Simulation summary

When a 2D slab of Sb2Te3 [P-3m1] (1 ML) is calculated with r²SCAN+D3(BJ), the cleaving energy is 0.31 J/m². We ran N12 on the neutral Pt vacancy (V_Pt) in Fe4Co3PtNi2 [Amm2] (supercell of 50 atoms) and found that its mean density of states in a window of roughly ±0.4 eV centred on EF is 1.152 states/eV per atom, its DOS spin polarization near EF is -34.84 %, its total spin magnetic moment of the cell is 80.94 Bohr magnetons and its maximum spin magnetic moment on a single atom is 2.635 Bohr magnetons. We ran optPBE-vdW on Al on the Si site (Al_Si) in LaPdSi [P6_3/mmc] (1 in every 8 substituted) and found that its mean density of states in a window of roughly ±0.4 eV centred on EF is 0.802 states/eV per atom. We ran r²SCAN+SOC on Hf substituting for Zr (8-fold site) in Zr5Ga3 [P63/mcm] (1 in 20) and found that its mean density of states in a window of roughly ±0.4 eV centred on EF is 0.848 states/eV per atom. When Sn substituting for P in BaSiP2O8 [C2/m] (1 in 8) is calculated with PBEsol+D3(BJ), the total spin magnetic moment of the cell is 0.991 Bohr magnetons and the maximum spin magnetic moment on a single atom is 0.461 Bohr magnetons. We ran r²SCAN+SOC on a (10-10)-oriented surface of Ti3AsSe3 [P6_3/m] (8.5 Å thick) (remark: doubtful: it includes the strain energy of another functional's geometry) and found that its surface energy γ is 0.99 J/m². We ran LDA on neutral interstitial H (H_i) in Ag4Al3 [R3] (28-atom host supercell, Ag-rich regime) (remark: doubtful: it includes the strain energy of another functional's geometry) and found that its E_f is 0.38 eV. When CuPSe [Pnma] is calculated with PET-OMat-S (machine-learned potential), the GH is 27.46 GPa, the modulus of elasticity (Hill average) is 72.84 GPa, the Voigt-Reuss-Hill Poisson ratio ν_VRH is 0.327, the longitudinal wave velocity of the polycrystalline aggregate is 4.687 km/s, the transverse elastic wave velocity in the polycrystal is 2.379 km/s and the elastic-constant Debye temperature TD is 293.4 K. When Sb on the S site (Sb_S) (next to 2 Be) in BeHgZnS3 [Imm2] (1 in every 15 substituted) is calculated with HSE06, the theoretical widest band gap in the vicinity of the Fermi level is 0.829 eV, the theoretical ε(lowest unoccupied) − ε(highest occupied) is 0.746 eV, the total spin magnetic moment of the cell is 1 Bohr magnetons and the maximum spin magnetic moment on a single atom is 0.179 Bohr magnetons. We ran r2SCAN on Ga substituting for Au (8-fold site) in Sr3Au9Ag2 [C2/m] (1 in 18) and found that its substitutional energy is -0.06 eV. When a neutral Si-on-P antisite in NiSiP2 [P-4m2] (32-atom cell) is calculated with r²SCAN+rVV10, the mean density of states in a window of roughly ±0.4 eV centred on EF is 0.381 states/eV per atom. We ran EAM (force field) on a (110)-oriented surface of Pt4Au5 [I4/mmm] (12.1 Å thick) and found that its surface energy γ is 1.25 J/m². We ran optPBE-vdW on Sb on the Si site (Sb_Si) in HfRh4Zn2Si [P4/mmm] (1 in every 4 substituted) (remark: doubtful: it includes the strain energy of another functional's geometry) and found that its substitutional energy is 1.32 eV. When a (100)-oriented surface of Rb2NiCl5 [I4mm] (17.6 Å thick) is calculated with PBEsol, the electron affinity χ is 5.80 eV. When a (100)-oriented surface of U2Ni2In [P4/mbm] (7.4 Å thick) is calculated with LDA, the theoretical bandgap is 0.00 eV. When IrBi2O6 [Pc] is calculated with r²SCAN+D3(BJ)-ATM, the mean density of states in a window of roughly ±0.4 eV centred on EF is 0.491 states/eV per atom.